Calculated properties

An O atom (bonded to 2 In, 1 Ga and 1 Zn; 2.91 Å from the defect) at an O vacancy with one H 2.2 Å away (charge -1; as H on metal; the missing O was bonded to 1 In and 2 Ga; the metals nearest to the vacant site are Ga at 1.0 Å, Ga at 1.8 Å, In at 2.7 Å, In at 3.0 Å and Zn at 3.4 Å) in a-In–Ga–Zn–O with cation ratio In:Ga:Zn = 2:1:1 was studied in r2SCAN meta-GGA (remark: such values missed their lab check; a learned potential made the glass; metals trap two of the electrons, and in HSE06 such forms are almost never as stable as charge +1; the sign means little, as η is near 1), where its ¹⁷O quadrupolar coupling constant C_Q equals -1.69 MHz and its ηQ equals 0.93.
the reaction Si2H6* + Br* → SiH3SiH2* + HBr* on Si-terminated Mo3Si(110) precovered with 7.4 Br per nm² (1.35 nm² cell) was studied in harmonic transition-state theory on optB88-vdW//rev-vdW-DF2 (remark: the same calculation in rev-vdW-DF2 missed its lab check on clean surfaces' barriers; the layer rearranges into a higher form than its reference, and a lower one may exist; the barrier may be too low, as DFT didn't follow the whole path), where its log10 of the site-normalized forward rate constant in s⁻¹ at unit coverages, 200 °C equals -3.5, its log10 of the site-normalized forward rate constant in s⁻¹ at unit coverages, 300 °C equals -1.0 and its log10 of the site-normalized forward rate constant in s⁻¹ at unit coverages, 400 °C equals 0.8.
An O atom (bonded to 4 In at 2.07 to 2.21 Å) in In-Ga-O in the amorphous phase (In:Ga at. ratio 1:1) (pristine, quenched model 7) was studied in r2SCAN meta-GGA (remark: such values missed their lab check; a learned potential made the glass), where its ¹⁷O quadrupolar coupling constant C_Q equals 1.79 MHz and its ηQ equals 0.22.
The recoil ejection of Br from the surface of initially clean Al(111) surface with Br at a coverage of 3.6 × 10¹⁴ cm⁻² (kick along the outward normal to the Br atom, which has 1 Br-Al bond to the surface and is outermost, 0.83 nm² cell at 0 K, one trajectory after a recoil of 3.5 eV, the departing fragment being the kicked atoms with any ligands that hung on them, less any that have broken away) was studied in r²SCAN molecular dynamics, where its normal kinetic energy of the departing fragment at 21.15 fs equals 2.77 eV, its normal kinetic energy of the departing fragment at 39.6 fs equals 2.01 eV, its normal kinetic energy of the departing fragment at 66.87 fs equals 1.08 eV, its normal kinetic energy of the departing fragment at 107.4 fs equals 0.20 eV, its normal kinetic energy of the departing fragment at 150.17 fs equals 1.05 eV and its normal kinetic energy of the departing fragment at 193.02 fs equals 0.17 eV.
The O atom (of those within 4 Å) whose 1s level changes most at an O vacancy (charge 0) in In2O3 in the amorphous phase was studied in r²SCAN with a full core hole (remark: such values missed their lab check; a learned potential made the glass; most sites may ionize in a larger cell; some sites aren't minima in HSE06; some sites include a lasting rearrangement of the glass), where its O K-edge absorption centroid shift relative to the same atom without the defect, averaged over 21 sites equals -0.04 eV, its lowest value over 21 sites of the oxygen K-edge X-ray absorption centroid shift, referenced to the same atom without the defect equals -0.38 eV, its O K-edge absorption centroid shift relative to the same atom without the defect, maximum over 21 sites equals 0.45 eV, its 1σ(ΔE_centroid) for O K-edge absorption over 21 sites equals 0.21 eV, its O K-edge NEXAFS centroid shift from the defect-free reference at the same atom, averaged over 8 sites with 3 In nearest neighbors equals -0.03 eV and its O K-edge NEXAFS centroid shift from the defect-free reference at the same atom, averaged over 13 sites with 4 In nearest neighbors equals -0.05 eV.
A La atom occupying a Zr lattice site adjacent to an Y atom occupying a Zr lattice site (LaZr–YZr) in zirconium silicate in I41/amd, tetragonal (charge 0, spin 1, about C1 symmetry, nucleus: O with 1 Si at 1.65 Å and 2 Zr at 2.12 to 2.89 Å, with the most spin) was studied in DD-PBE0 on HSE06 geometries (remark: the defect's images may have set the spin's place), where its a_iso(¹⁷O) equals -27.3 MHz, its electron–nuclear dipolar coupling constant T for ¹⁷O (A∥ = A_iso + 2T) equals -47.8 MHz, its ¹⁷O nuclear quadrupole coupling e²Qq/h equals -9.83 MHz and its site spin magnetisation (Voronoi-cell integration) equals 0.586 electrons.
An O atom (bonded to 4 Zn; 3.35 Å from the defect) at an O vacancy holding two H (charge +2; as one H on metal and a hydroxyl; the missing O was bonded to 2 In and 2 Zn; nearest metals In at 2.1 Å, In at 2.2 Å, Zn at 2.6 Å, Zn at 3.1 Å and Zn at 3.2 Å) in a-In–Ga–Zn–O with cation ratio In:Ga:Zn = 2:1:3 was studied in LAK on r²SCAN geometries (remark: such values missed their lab check; a learned potential made the glass), where its ¹⁷O quadrupolar coupling constant C_Q equals -2.46 MHz.
An O atom (bonded to 1 H at 1.00 Å, 1 Al at 1.84 Å and 1 Ga at 1.93 Å; bonded to the added H; 0.8 Å into the amorphous Al2O3 from the interface at the Ga face (0001) of GaN) at an O vacancy with added 2 H (charge +4; 1.7 Å into the amorphous Al2O3 from the interface at the Ga face (0001) of GaN) in a stack of Al2O3 on GaN(0001) was studied in r²SCAN ΔSCF on HSE06 geometries (remark: atoms' shifts narrowly missed their lab check; one small model of the interface; the glass has partly ordered; includes a wider rearrangement of the stack; the passivant doesn't stay bonded at the defect), where its change in the same atom's O 1s binding energy on introducing the defect equals 3.17 eV.
A C atom occupying an O lattice site (CO) in alpha-alumina was studied in r²SCAN with HSE06 band edges (remark: a charge may not be stable; the carriers may be the host's own; a further charge may be stable), where its most positive stable charge equals 6 e.
The etch step (*N)2Si(OH)2 + H2O(g) + H2O(g) → (*N)Si(OH)3 + *NH + H2O(g) (H2O breaking the Si-N back bond, with a second H2O as the proton's relay; once the site has reacted with 1 H2O; the site also has a dative bond to *NH2) on β-phase Si3N4 (0001) surface functionalized with OH at 6.0 groups/nm² and NH at 6.0 groups/nm² (simulation cell of 1.50 nm²) was studied in HSE06-D3(BJ)//r²SCAN+rVV10 (remark: includes the relief of any strain from the step before; one edge is a state of the slab's back; the surface is metastable, as it has a lower form), where its calculated thin-slab E_gap incl. surface states after reaction and desorption of any volatile product equals 5.00 eV, its highest occupied orbital energy ε_HOMO of the slab relative to E_vac (post-step, any volatile product removed) equals -7.03 eV and its lowest unoccupied eigenvalue of the reacted slab, referenced to the vacuum level, with no gas-phase products present equals -2.04 eV.
Within PBEsol on HSE06 geometries, an O atom occupying an As lattice site adjacent to a Si atom occupying an As lattice site (OAs–SiAs) in gallium arsenide (charge -1, spin 1/2, about C1 symmetry, nucleus: Ga with 4 As at 2.45 to 2.46 Å, 4.05 Å from the atom with the most spin, the lower in isotropic coupling's size of 2 such) (remark: this charge is never the stable one) is found to have a site spin magnetisation (Voronoi-cell integration) of 0.022 electrons.
A Pb atom occupying a Hf lattice site (PbHf) in monoclinic hafnium oxide in P21/c, monoclinic (charge -1, spin 1/2, about C1 symmetry, nucleus: O with 2 Hf at 1.99 to 2.08 Å and 1 Pb at 2.16 Å, 2.16 Å from the atom with the most spin) was studied in HSE06 hybrid DFT (remark: this charge is never the stable one), where its p-orbital spin population in the atom's PAW sphere equals 0.083 electrons.
Within HSE06 hybrid DFT, a Mg atom occupying a Zn lattice site adjacent to a missing In atom (MgZn–VIn) in IGZO in P2/m, monoclinic (cation-ordered structure, In site coordinated by 6 O, average distance 2.19 Å, total magnetic moment 1 μB for q = -2 and 0 μB for q = -3) (remark: the same atoms are lower as another defect; the pair isn't bound at some charges) is found to have a (2-/3-) defect level above the top of the valence band of 1.54 eV and a (2-/3-) defect level below the bottom of the conduction band of 1.48 eV.
An interstitial O atom (O_i) in MgZn7Se8 in F-43m, cubic (ordered alloy) was studied in r²SCAN with HSE06 band edges (remark: a further charge may be stable; a lower state may be missing), where its most positive stable charge equals 0.00 e and its lower limit of the stable charge states equals -2 e.
Within HSE06 hybrid DFT, Sc on Mg's site next to Sc on Mg's site in MgO in Fm-3m (charge +1, spin 1/2, about D2h symmetry, nucleus: Sc with 6 O at 2.11 to 2.17 Å, part of the defect and with the most spin, mean of 2 alike) is found to have a site spin magnetisation (Voronoi-cell integration) of 0.394 electrons, an atomic s spin population ρs (PAW sphere) of 0.005 electrons, a p-orbital spin population in the atom's PAW sphere of 0.008 electrons and a d-orbital spin population in the atom's PAW sphere of 0.387 electrons.
Within r²SCAN + T-matrix, a F atom occupying an As lattice site (FAs) in indium arsenide (charge state 0, optimized geometry with off-center F, similar to an interstitial-vacancy complex) (remark: not checked against measurements; the host's gap nearly or wholly closes in this functional; rough, as a distortion around the defect is nearly unstable) is found to have a lowest-lying phonon scattering resonance frequency, phase-shift derived, sharp or broad of 1.1 THz.
Cl_O-doped rutile-type GeO2 (P42/mnm) at 2.08% O-site occupancy (1.5×10^21 cm^-3) (periodically doped with neutral impurities, r2SCAN cell parameters from before doping, excluding SOC) was studied in HSE06 on r²SCAN geometries (remark: not checked against measurements), where its number of conduction-band electrons per donor equals 1 and its calculated forbidden energy gap of the dopant-free host equals 3.720 eV.
Within optB88-vdW//rev-vdW-DF2, HF adsorbed on the Si-terminated TaSi2(10-12) surface pre-covered by 19.6 F nm⁻² (in-plane cell area 1.53 nm²) (remark: the same calculation in rev-vdW-DF2 missed its lab check on clean surfaces; the surface itself rearranges; the layer rearranges into a lower form than its reference; the layer has a lower arrangement that the search missed; may include a further rebuilding of the surface; it binds differently on the clean surface) is found to have a shift in adsorption energy vs. the clean surface (positive if weaker) of -0.38 eV.
Within B3LYP-D4/C-PCM with no outer waters, the water-solvated [Fe(H3SiO4)2(H2O)4] complex (octahedral, quintet, ligand bound by 2 O, protonated at O ×6; ligand, in any protonation state: silicate) is found to have a distance from the most positive H to its bonded O atom of 0.971 Å, a zero-point vibrational energy (ZPVE) of 513.2 kJ/mol and a coordination number of Fe of 6.
Within harmonic transition-state theory on RPBE//rev-vdW-DF2, the reaction Ti(CH2)(CH3)Cp2* → Ti(CH3)Cp2* + CH2* on Si/Ti-terminated Ti5Si3(0001) (remark: the program warned about an electronic state; an adsorbate's ring lies on the surface, and has nearly left its metal; the barrier may be far too high, as the path may not begin at the reactant's lowest pose) is found to have a log10 of the reverse rate coefficient in s⁻¹ per surface site at 300 °C, for unit coverages of the reacting species of -6.5.
the elementary step cyclo[CCCH2CH2CCCH2CH]* + O* -> cyclo[CCCH2CH2CCCHCH]* + OH* on the Ir(100) surface was studied in optB88-vdW//rev-vdW-DF2 (remark: not checked against measurements), where its reaction energy for separately adsorbed reactants and products equals -0.13 eV.
Within DD-PBE0 on HSE06 geometries, B on Si's site next to C on Si's site in 3C-SiC in F-43m (3C polytype, charge 0, spin 1/2, about Cs symmetry, nucleus: C with 4 Si at 1.88 to 1.89 Å, 2.94 Å from the atom with the most spin, mean of 2 alike) is found to have an A_iso(¹³C) of 13.6 MHz, a dipolar ¹³C hyperfine coupling constant T (A∥ = a_iso + 2T) of 4.15 MHz and a site spin magnetisation (Voronoi-cell integration) of 0.038 electrons.
Within transition-state theory on r²SCAN+rVV10 with RPBE's prefactor, a lone Mo adatom on the Ag-alloyed Co(0001) surface, with Ag in 25% of top-layer sites (remark: not checked against measurements; functionals disagree on its spin; the added element's arrangement is assumed; the prefactor is assumed, and may be tenfold off) is found to have a single-path rate of place exchange between adatom and surface atom at 25 °C of 4.6e-07 s⁻¹, a single-path rate of place exchange between adatom and surface atom at 100 °C of 0.0032 s⁻¹, a single-path rate of place exchange between adatom and surface atom at 250 °C of 79 s⁻¹ and a single-path rate of place exchange between adatom and surface atom at 400 °C of 22000 s⁻¹.
one phosphorus atom on free-standing monolayer hexagonal BN with a four-atom pore made by removing one N and its three neighbours (at the energetically deepest site) was studied in RPBE-D3(0) on r²SCAN+rVV10 geometries (remark: bonds of the sheet break open), where its net magnetic moment equals 1 μB, its μ_anti,max (PAW sphere) equals 0.16 μB and its magnitude of the largest atomic moment in its PAW sphere equals 0.38 μB.
an O vacancy near the interface of nitrided SiO2 on 4H-SiC(11-20) (layer: amorphous SiO2, distance from interface 1: 4.6 Å, bonded atoms: 2 Si) was studied in r2SCAN meta-GGA (remark: one site in one model; shallow levels aren't counted), where its thermodynamically stable charge state over the entire 4H-SiC band gap equals 0.00 e.
Within HSE06 hybrid DFT, a Hf atom occupying an Al lattice site (HfAl) in aluminum nitride (total magnetic moment 0 μB for q = +1 and 1 μB for q = 0) (remark: such energies were too low in their lab check) is found to have a vertical photoionisation energy for electron release from charge state 0 of 1.71 eV and an Eem for hole capture at q = 0 (vertical, if radiative) of 3.89 eV.
Within DFT-LDA, a (111) superlattice of rock-salt MgO and CaO (3 and 1 cation planes in turn, stress-free, space group R-3m, pseudocubic axes a ≤ b ≤ c, single domain at 0 K and fixed strain) (remark: not checked against measurements; r2SCAN+rVV10 misses the rise in permittivity seen in real (Be,Mg)O films) is found to have an εr (E ⊥ layers, between ±1 MV/cm) of 11.4, a dielectric polarisation induced along the layer normal by a 1 MV cm⁻¹ field of 0.92 μC/cm2 and a stored energy density at an out-of-plane field of 1 MV/cm of 0.46 J/cm³.
The band of the antisymmetric Si-C stretch of CH3 bonded to Si (mixed with the rock of CH3 bonded to Si; 2 modes per cell) at the reacting site after the step Si-H* + SiMe3(NMe2) → Si-SiMe3* + HNMe2 on Si(111), with one H on each top Si atom (1.2 nm² cell) was studied in r²SCAN+rVV10 (remark: the product may have lower forms), where its d_avg of the bonds involved in the stretching mode equals 1.872 Å, its axial component of the bond's Cartesian interatomic force constant equals 14.1 eV/Å² and its participation of the named motion in the band equals 50 %.
NO on pristine rutile-type SnO2(110) (molecular adsorption, coverage 0.78 nm⁻²) was studied in r²SCAN+rVV10 (remark: a self-trapped state could be lower; the gap nearly closes, so it's sensitive to the cell and method), where its shortest N-O bond length between adsorbate and surface equals 1.56 Å and its largest change in N–O bond distance upon adsorption equals -0.009 Å.
A Sn atom occupying a P lattice site (SnP) in InAl3P4 in P-43m, cubic (ordered alloy) was studied in DD-RSH-CAM, where its Sn–Al nearest-neighbour bond length for charge -1 equals 2.55 Å and its Sn off-site displacement, q = -1 equals 0.05 Å.
H2O adsorbed on the Ru(0001) surface precovered with 6.9 × 10^14 Cl atoms/cm² (in-plane cell area 1.02 nm²) was studied in rev-vdW-DF2, where its q_Bader(ads) equals 0.05 e, its change in surface work function after adsorption equals -0.03 eV and its wavenumber of the stiffest harmonic adsorbate mode equals 3164 cm^-1.
Within transition-state theory on r²SCAN+rVV10, the ligand transfer F* + B(CH3)3 → CH3* + BF(CH3)2, which hands CH3 to a top Al atom (originally bonded to 5 F) on α-AlF3(11-20) (surface area of 1.39 nm² per cell) (remark: this method missed its lab check on barriers; the products lie above the transition state) is found to have a common logarithm of the reaction frequency per free site in s⁻¹ at 150 °C, gas supplied at 1 Torr of 2.5, a common logarithm of the reaction frequency per free site in s⁻¹ at 250 °C, gas supplied at 1 Torr of 2.0, a common logarithm of the reaction frequency per free site in s⁻¹ at 350 °C, gas supplied at 1 Torr of 1.7, a log10 of the rate coefficient in s⁻¹ for crossing the activation barrier from the adsorbed state, 150 °C of 8.9, a log10 of the rate coefficient in s⁻¹ for crossing the activation barrier from the adsorbed state, 250 °C of 9.9 and a log10 of the rate coefficient in s⁻¹ for crossing the activation barrier from the adsorbed state, 350 °C of 10.6.